Simulation summary

Calculations on fluorinated bixbyite Y2O3(111), with 3.1 bridging F per nm², after adsorbing 0.5 HF per nm² (1.94 nm² cell) with r²SCAN+rVV10 yield a number of cleaved back bonds in the supercell of 0.

With r²SCAN+rVV10, we obtain for the band of the O-H stretch of hydrogen-bonded OH bonded to two Hf (the higher in wavenumber of 2 such; one mode per cell) at the reacting site after the step O-H* + MoO2Cl2 → O-MoO2Cl* + HCl on a-HfO2 (6.7 OH/nm²) (1.2 nm² supercell) (remark: not checked against measurements; one small patch, and a learned potential made the glass; the product may have lower forms) an infrared intensity per cell for polarization perpendicular to the surface of 36 km/mol.

Calculations on an H atom (neighbours In at 1.86 Å (which has 5 O), In at 1.90 Å (5 O); nearest O at 2.35 and 2.46 Å) at an O vacancy with one H 4.0 Å away (charge 0; as H on metal; the missing O was bonded to 3 In and 1 Ga; the metals nearest to the vacant site are In at 1.8 Å, In at 1.9 Å, In at 2.5 Å, In at 3.3 Å and In at 3.4 Å) in amorphous In-Ga-Zn oxide (In:Ga:Zn = 4:1:1) with LAK on r²SCAN geometries (remark: a learned potential made the glass; it may ionize in a larger cell; this form is never the stable one in HSE06) yield a s-like net spin within the atom's PAW radius of 0.004 electrons.

Calculations on the aqueous cleavage of the Si-Si bond of SiH2(OH)-SiH3 (a cluster model of silicon) by acid hydrolysis with H3O⁺ (3 further explicit waters, etchant at 1 mol/L, direct path with no adduct) with LC-ωPBE-D3(BJ)/SMD//B3LYP-D4 (remark: this method missed its lab check; the change with temperature is unreliable; probably too high, as the hydronium must stay beside the bond) yield a base-10 logarithm of the per-bond Eyring rate in s⁻¹ at 80 °C and an etchant concentration of 1 mol L⁻¹ of -13.7 and a base-10 logarithm of the per-bond Eyring rate in s⁻¹ at 160 °C and an etchant concentration of 1 mol L⁻¹ of -10.6.

With G0W0@ωB97X-D3(BJ)//ωB97X-D3(BJ), we obtain for gaseous AlCl2(Me-amd) (name: dichloro(N,N'-dimethylacetamidinato)aluminium) (remark: not checked against measurements) an ionisation energy of occupied level 8, counted from the highest, degenerate levels grouped of 12.6 eV, an ionisation energy of occupied level 9, counted from the highest, degenerate levels grouped of 13.0 eV, an ionisation energy of occupied level 10, counted from the highest, degenerate levels grouped of 14.1 eV, an ionisation energy of occupied level 11, counted from the highest, degenerate levels grouped of 14.5 eV, an ionisation energy of occupied level 12, counted from the highest, degenerate levels grouped of 14.9 eV and an ionisation energy of occupied level 13, counted from the highest, degenerate levels grouped of 15.2 eV.

With rev-vdW-DF2, we obtain for the band of the in-plane vibration of H bonded to three Mo (mixed with the up-and-down vibration of H bonded to three Mo; the 3rd highest in wavenumber of 3 such; 2 modes per cell) at the reacting site after the step SiH3* → SiH2* + H* (earlier: SiH4 dissociates at its bond to H) on pristine Mo(110) (1.1 nm² supercell) (remark: such values missed their lab check in r2SCAN+rVV10; the product may have lower forms) a harmonic vibrational frequency (intensity-weighted average) of 762 1/cm.

Calculations on the reaction CH3CH(CH3)OH* → CH3CH(CH3)O* + H* on Rh(111) precovered with 1.9 (EtCp) per nm² (1.57 nm² cell) with harmonic transition-state theory on RPBE//rev-vdW-DF2 (remark: any barrier to entering the layer is left out; may be too fast, as any rise to the separated fragments isn't counted) yield a log10 γ (reaction probability per gas-phase collision with the surface, no blocking by the layer, 300 °C) of -10.5.

Calculations on Cl at a vacancy of Nb near Nb on Al's site in triniobium aluminide [Pm-3n, No. 223] with r²SCAN + defect scattering theory (remark: not checked against measurements; the lattice has imaginary phonons in one or more functionals; may not be converged with the cell's size; may depend on the cell's size) yield a dilute-limit defect resistivity per at.% of 55.8 μΩ cm per at.%.

With RPBE//r²SCAN+rVV10, we obtain for the reaction Fe* + 2 Cl* + 2 CH3CN(g) → Fe vacancy + FeCl2(CH3CN)2(g) at a top Fe atom (originally bonded to 5 Cl) on FeCl2(10-14) (1.50 nm² cell) (remark: not checked against measurements; includes a rearrangement of the surface; its electronic state is in doubt; the vacancy's form may be peculiar to r2SCAN+rVV10) a ΔE_overall per atom removed of -1.07 eV.

With harmonic transition-state theory on r²SCAN+rVV10//rev-vdW-DF2, we obtain for the reaction Ir(CH2CHCHCH2)(Cp)* + O* → Ir(cyclo[CCHCHCHCH])(CH2CHCHCH2)* + OH* on Ir(211) precovered with 7.7 O per nm² (1.82 nm² cell) (remark: the same calculation in rev-vdW-DF2 missed its lab check on clean surfaces' barriers; may be too fast, as any rise to the separated fragments isn't counted) a log10 of the forward rate constant in site⁻¹ s⁻¹ at 200 °C and unit coverages of 5.3, a log10 of the forward rate constant in site⁻¹ s⁻¹ at 300 °C and unit coverages of 6.5 and a log10 of the forward rate constant in site⁻¹ s⁻¹ at 400 °C and unit coverages of 7.4.

Calculations on an O atom (bonded to 3 Ga at 1.88 to 1.91 Å) in amorphous In-Ga mixed oxide with a molar In-to-Ga ratio of 1:5 (melt-quench model no. 8, without defects) with HSE06 on r²SCAN geometries (remark: such values missed their lab check; a learned potential made the glass) yield an electric quadrupole coupling constant C_Q of the O-17 nucleus of 5.95 MHz.

Calculations on SiI3OCH(CH2N(CH3)2)(CH3) adsorbate on the Ni/Si-terminated NiSi (010) facet (Miller indices for b < a < c) with rev-vdW-DF2 (remark: this method missed its lab check on binding energies; the surface itself rearranges) yield a harmonic ΔG_ads at 200 °C, 10 Pa of -0.19 eV, a harmonic ΔG_ads at 300 °C, 10 Pa of 0.13 eV and a harmonic ΔG_ads at 400 °C, 10 Pa of 0.45 eV.